Within r2SCAN with HSE06 band edges, the MoSi2–Si(110) interface, with Ag segregation (remark: this method failed its lab check) is found to have an n-type SBH of 0.58 eV and a p-type SBH of 0.54 eV.

tetragonal Pt3Ge(101) on top of chalcopyrite AgInTe2(001) was studied in r2SCAN+rVV10 with HSE06 band edges (remark: this method failed a lab check: a barrier's change between two metals on one substrate), where its n-type SBH equals 0.38 eV and its p-type SBH equals 0.42 eV.

Pb(001)/AlF3(01−12) was studied in r2SCAN+rVV10 with HSE06 band edges, where its n-type SBH equals 1.90 eV.

tetragonal Pd4S(100) on top of orthorhombic antiperovskite Ba3GeO(010) was studied in r2SCAN+rVV10 with HSE06 band edges (remark: this method failed a lab check: a barrier's change between two metals on one substrate), where its n-type SBH equals 0.68 eV and its p-type SBH equals -0.10 eV.

hexagonal MoN(10-10) on top of half-Heusler VFeSb(100) was studied in r2SCAN+rVV10 with HSE06 band edges (remark: this method failed a lab check: a barrier's change between two metals on one substrate), where its n-type SBH equals 0.78 eV and its p-type SBH equals 0.66 eV.

P_Si at the Er3Si5(11-21)/Si(001) interface (1.69×10¹⁴ cm⁻²) was studied in HSE (remark: a lone dopant may differ; an idealized interface; the same calculation in r2SCAN failed its lab check), where its electron Schottky barrier height equals 0.73 eV and its p-type SBH equals 0.42 eV.

I41/amd YSi2(001) on I-42m Ag2ZnSnS4(001) was studied in r2SCAN+rVV10 with HSE06 band edges (remark: this method failed a lab check: a barrier's change between two metals on one substrate), where its n-type SBH equals 0.57 eV and its p-type SBH equals 0.75 eV.

a-Ti0.7Nb0.3O2.15/GaN was studied in r2SCAN with hybrid band edges (remark: a learned potential made the glass; this method failed a lab check: barrier for electrons), where its conduction band offset (CBO, barrier for electrons) equals 0.752 eV.

cubic YPd3(111) on top of hexagonal Li3As(0001) was studied in r2SCAN+rVV10 with HSE06 band edges (remark: this method failed a lab check: a barrier's change between two metals on one substrate), where its n-type SBH equals -0.12 eV and its p-type SBH equals 1.20 eV.

Within r2SCAN+rVV10 with HSE06 band edges, rhombohedral Ti2O3(0001) on top of hexagonal MoSe2(0001) (remark: this method failed a lab check: a barrier's change between two metals on one substrate) is found to have an n-type SBH of 0.42 eV and a p-type SBH of 0.98 eV.

Within r2SCAN with HSE06 band edges, the YB12–Ga2AsP(001) interface (remark: this method failed its lab check) is found to have an n-type SBH of 0.78 eV and a p-type SBH of 1.02 eV.

Ti5Ge3 on AlGaN2(10-10) was studied in r2SCAN with HSE06 band edges (remark: this method failed its lab check), where its n-type SBH equals 1.68 eV and its p-type SBH equals 2.50 eV.